Calculated properties

compound	symmetry	system	functional	calculated band-gap energy [eV]
BaMgAl intermetallic	No. 139	-2% [110] uniaxial strain	HSE	0.0